Calculated properties

Crystal  Symmetry  System  Method  Result  expt.
hexagonal HeHf36  P-6m2, No. 187  spin-unpolarized  r2SCAN meta-GGA  theoretical density 13.15 g/cc; cohesive energy 6.12 eV per atom; total DOS at the Fermi energy 0.615 per eV per atom  -
hexagonal Hf3AlN2  P63/mmc, No. 194  -  r2SCAN meta-GGA  theoretical density 11.47 g/cc; cohesive energy 6.79 eV per atom; total DOS at the Fermi energy 0.283 per eV per atom  -
monoclinic Mo2TmLiO8  P2/c, No. 13  spin-unpolarized  r2SCAN meta-GGA  theoretical density 5.81 g/cc  -
orthorhombic InCdPS  Pmn21, No. 31  -  r2SCAN+rVV10  theoretical density 4.77 g/cc; energy above the convex hull of competing phases 13 meV/atom; cohesive energy 3.20 eV per atom  -
La5PTe4  I4/mmm  -  r2SCAN+rVV10  theoretical density 6.32 g/cc; energy above the convex hull of competing phases 36 meV/atom; cohesive energy 5.31 eV per atom; total DOS at the Fermi energy 0.54 per eV per atom  -
triclinic W2MnYO8  P-1, No. 2  -  r2SCAN+U  theoretical density 7.29 g/cc; energy above the convex hull of competing phases 31 meV/atom  -
cadmoindite (cadmium indium sulfide)  -  -  r2SCAN meta-GGA  theoretical density 4.80 g/cc; energy above the convex hull of competing phases -35 meV/atom; cohesive energy 3.34 eV per atom  density 4.934 g/cm³ (spinel, X-ray density)
monoclinic AlGa3Y3  C2/m, No. 12  -  r2SCAN meta-GGA  theoretical density 5.34 g/cc; energy above the convex hull of competing phases 7 meV/atom; cohesive energy 4.22 eV per atom; total DOS at the Fermi energy 0.40 per eV per atom  -
tetragonal GeSiS4  I-4, No. 82  -  r2SCAN+rVV10  theoretical density 2.82 g/cc; energy above the convex hull of competing phases -1 meV/atom; cohesive energy 4.09 eV per atom  -
1T-TiSe2  P-3m1  -  r2SCAN+rVV10  theoretical density 5.17 g/cc; energy above the convex hull of competing phases -41 meV/atom; cohesive energy 4.74 eV per atom; total DOS at the Fermi energy 0.18 per eV per atom  density 5.26 g/cm³ (hexagonal), cohesive energy 4.49 eV per atom (heats of formation)
monoclinic Li5As4  C2/m, No. 12  -  DFT (PBEsol)  theoretical density 3.56 g/cc; energy above the convex hull of competing phases 19 meV/atom; total DOS at the Fermi energy 0.17 per eV per atom  -
monoclinic IrMg2CuO6  P21/c, No. 14  -  r2SCAN meta-GGA  theoretical density 6.44 g/cc; energy above the convex hull of competing phases 47 meV/atom; cohesive energy 4.76 eV per atom; total DOS at the Fermi energy 0.05 per eV per atom  -
Hf2MoSi2  P4/mbm  -  r2SCAN meta-GGA  theoretical density 10.19 g/cc; energy above the convex hull of competing phases -25 meV/atom; cohesive energy 6.35 eV per atom; total DOS at the Fermi energy 0.27 per eV per atom  -
monoclinic Sn5Se2I6  C2/m, No. 12  -  r2SCAN+rVV10  theoretical density 5.49 g/cc; energy above the convex hull of competing phases 8 meV/atom; cohesive energy 2.92 eV per atom  -
cubic AgIrSc2  Fm-3m, No. 225  -  r2SCAN+rVV10  theoretical density 9.12 g/cc; energy above the convex hull of competing phases 12 meV/atom; cohesive energy 5.49 eV per atom; total DOS at the Fermi energy 0.51 per eV per atom  -
trigonal GeSiTe3  P-31m, No. 162  -  r2SCAN+rVV10  theoretical density 5.51 g/cc; energy above the convex hull of competing phases 10 meV/atom; cohesive energy 3.33 eV per atom; total DOS at the Fermi energy 0.46 per eV per atom  -
tetragonal Bi2CdSr  P4/nmm, No. 129  -  r2SCAN+rVV10  theoretical density 8.28 g/cc; cohesive energy 2.69 eV per atom; total DOS at the Fermi energy 0.217 per eV per atom  Bi2CdSr (SrZnBi2 type, I4/mmm): density 8.35 g/cm³ (single crystal, X-ray density, X-ray diffraction)
orthorhombic Cr4Zr2Si5  Ibam, No. 72  -  r2SCAN meta-GGA  theoretical density 5.70 g/cc; energy above the convex hull of competing phases 18 meV/atom; cohesive energy 4.91 eV per atom; total DOS at the Fermi energy 0.47 per eV per atom  -
Ti3TaN2  Cmcm  -  r2SCAN meta-GGA  theoretical density 7.76 g/cc; energy above the convex hull of competing phases 64 meV/atom; cohesive energy 6.60 eV per atom; total DOS at the Fermi energy 0.40 per eV per atom  -
triclinic Bi2Li4O5  P-1, No. 2  -  r2SCAN meta-GGA  theoretical density 6.15 g/cc; energy above the convex hull of competing phases 29 meV/atom; cohesive energy 3.97 eV per atom  -
FeSn3Ge8Te12  P1  -  r2SCAN+rVV10  theoretical density 6.16 g/cc; energy above the convex hull of competing phases 70 meV/atom; cohesive energy 3.30 eV per atom; total DOS at the Fermi energy 0.00 per eV per atom  -
hexagonal NaGeN  P63mc, No. 186  -  r2SCAN meta-GGA  theoretical density 4.30 g/cc; energy above the convex hull of competing phases 61 meV/atom; cohesive energy 3.48 eV per atom  -
Ag5InSn  P21/m  -  r2SCAN meta-GGA  theoretical density 9.71 g/cc; energy above the convex hull of competing phases 22 meV/atom; cohesive energy 2.86 eV per atom; total DOS at the Fermi energy 0.27 per eV per atom  -
tetragonal ZnLaSbO  P4/nmm, No. 129  -  r2SCAN+rVV10  theoretical density 6.73 g/cc; energy above the convex hull of competing phases -76 meV/atom; cohesive energy 4.85 eV per atom  -